Within DFT (PBEsol), a substitutional calcium impurity at the potassium site (CaK) in cubic K2TaNbO6 in Fm-3m (sublattice concentration 1/8) (remark: doubtful: the cell's symmetry or starting geometry may have kept it from a lower structure) is found to have a substitution energy of -2.1 eV. Within PBE+D3(BJ), a substitutional zirconium impurity at the hafnium site (ZrHf) (site 4 of 5) in trigonal HfSSe in P3m1 (sublattice concentration 1/15) is found to have a substitution energy of 0.0 eV. Sn substituting for In (site 2 of 2) in ScInN2 in P-3m1 (1 in 9) was studied in DFT-LDA, where its substitution energy equals 0.4 eV. Within LAK, a substitutional aluminum impurity at the silicon site (AlSi) (site 1 of 2) in 4H-silicon carbide (sublattice concentration 1/16) (remark: doubtful: it includes the strain energy of another functional's geometry) is found to have a substitution energy of 1.8 eV. A substitutional niobium impurity at the tantalum site (NbTa) in M'-type yttrium tantalate (sublattice concentration 1/4) was studied in DFT (PBEsol), where its substitution energy equals 0.4 eV. Si substituting for B in NaMgBO3 in C2/c (1 in 6) was studied in DFT (PBE) (remark: doubtful), where its substitution energy equals 2.0 eV. Within DFT (PBE), substitutional cobalt (CoMn) in cubic manganese in Fm-3m (sublattice concentration 1/27) (remark: doubtful: it includes the strain energy of another functional's geometry) is found to have a substitution energy of 0.1 eV. In substituting for Mg in Mg2GaAl3O8 in C2/m (1 in 4) was studied in DFT (PBE), where its substitution energy equals 5.8 eV. A substitutional tungsten impurity at the vanadium site (W_V) in hexagonal Ti3V2Ge3 in P63/mcm (sublattice concentration 1/8) was studied in LAK (remark: doubtful: it includes the strain energy of another functional's geometry), where its substitution energy equals 0.9 eV. Within r2SCAN meta-GGA, a substitutional barium impurity at the strontium site (BaSr) in tetragonal SrAl4 in I4/mmm (sublattice concentration 1/5) (remark: doubtful: it includes the strain energy of another functional's geometry) is found to have a substitution energy of 0.0 eV. A substitutional germanium impurity at the aluminum site (GeAl) in layered α-lithium aluminate (+1% (0001) biaxial strain ({111} of the parent cubic lattice), 1 out of 13 replaced) was studied in MACE-MPA-0 (machine-learned potential), where its substitution energy equals 4.7 eV. Cd substituting for Y (site 1 of 2) in Y3InN4 in R-3m (1 in 12) was studied in r2SCAN meta-GGA, where its substitution energy equals 5.8 eV. Within SevenNet-l3i5 (machine-learned potential), a substitutional selenium impurity at the chlorine site (SeCl) in tetragonal Sr2H2ClBr in P4mm (sublattice concentration 1/4) is found to have a substitution energy of 1.9 eV. Within MACE-MPA-0 (machine-learned potential), a substitutional lanthanum impurity at the hafnium site (LaHf) in t-hafnium oxide (biaxial ε∥ = +0.75% on (001), doping level 1/8) is found to have a substitution energy of 2.1 eV. A substitutional nitrogen impurity at the carbon site (NC) (site 2 of 2) in trigonal Si2CGe in P3m1 (sublattice concentration 1/8) was studied in r2SCAN meta-GGA, where its substitution energy equals 0.0 eV. A substitutional gallium impurity at the tin site (GaSn) in cubic SnSi3C4 in P-43m (sublattice concentration 1/4) was studied in DFT (PBEsol), where its substitution energy equals -0.1 eV. Substitutional gallium (GaGe) (site 1 of 2) in R8 germanium (sublattice concentration 1/32) was studied in DFT (PBEsol), where its substitution energy equals 0.1 eV. Cd substituting for Bi (site 2 of 2) in a sheet of GeBi2Te4 (1 in 8) was studied in DFT (PBE) (remark: doubtful: it includes the strain energy of another functional's geometry), where its substitution energy equals 0.1 eV. Within DFT (PBE), a substitutional silver impurity at the gold site (AgAu) (13-fold site) in cubic Au5Cd8 in I-43m (sublattice concentration 1/10) is found to have a substitution energy of 0.1 eV. Within DFT (PBEsol), Cl substituting for O (site 3 of 3) in TiV3O8 in Cmmm (1 in 16) is found to have a substitution energy of 2.4 eV. Within DFT (PBEsol), a substitutional carbon impurity at the nitrogen site (CN) (next to 6 W) in hexagonal W2MoN3 in P-6m2 (biaxial ε∥ = +2% on (0001), doping level 1/12) is found to have a substitution energy of -0.4 eV. S substituting for Se (site 1 of 2) in γ-InSe in R3m (1 in 14) was studied in PBE+D3(BJ), where its substitution energy equals -0.2 eV. A substitutional antimony impurity at the bismuth site (SbBi) (site 2 of 2) in tetragonal YScPt2Bi2 in P-4m2 (sublattice concentration 1/8) was studied in PET-MAD-S 1.6+D3(BJ) (machine-learned potential), where its substitution energy equals -0.7 eV. A substitutional phosphorus impurity at the selenium site (PSe) (site 1 of 2) in hexagonal MoSSe in P-6m2 (sublattice concentration 1/12) was studied in DFT-LDA (remark: doubtful: it includes the strain energy of another functional's geometry), where its substitution energy equals 1.1 eV. Within SevenNet-0 (machine-learned potential), a substitutional fluorine impurity at the carbon site (FC) in tetragonal hafnium carbide in I4/mmm (biaxial ε∥ = +1% on (001), doping level 1/16) is found to have a substitution energy of -2.8 eV. Within r²SCAN+D3(BJ), a substitutional chlorine impurity at the carbon site (ClC) in rhombohedral Ca2Si3C in R32 (sublattice concentration 1/4) (remark: doubtful: it includes the strain energy of another functional's geometry) is found to have a substitution energy of -1.7 eV. Within r2SCAN meta-GGA, a substitutional silicon impurity at the indium site (SiIn) (site 2 of 3) in orthorhombic In5AlAs4P2 in Pmm2 (sublattice concentration 1/10) (remark: doubtful) is found to have a substitution energy of 1.4 eV. Within DFT (PBEsol), a substitutional copper impurity at the zinc site (CuZn) (site 1 of 5) in trigonal MgZn5S3Se3 in P3m1 (sublattice concentration 1/15) is found to have a substitution energy of 1.5 eV. A substitutional oxygen impurity at the nitrogen site (ON) in hexagonal TaMoN2 in P63/mmc (sublattice concentration 1/16) was studied in DFT (PBEsol) (remark: doubtful: it includes the strain energy of another functional's geometry), where its substitution energy equals -0.9 eV. A substitutional arsenic impurity at the sulfur site (AsS) (site 2 of 3) in trigonal NbWS3Se in P3m1 (sublattice concentration 1/12) was studied in optB88-vdW (remark: doubtful: it includes the strain energy of another functional's geometry), where its substitution energy equals 2.3 eV. Within PET-OMat-S (machine-learned potential), a substitutional hafnium impurity at the zirconium site (Hf_Zr) in tetragonal ZrV2 in I41/amd (biaxial ε∥ = +2.4% on (001), doping level 1/8) is found to have a substitution energy of -0.1 eV. Within PET-OMat-S+D3(BJ) (machine-learned potential), a substitutional lead impurity at the indium site (PbIn) in trigonal YScInN3 in P3m1 (sublattice concentration 1/4) is found to have a substitution energy of 2.1 eV.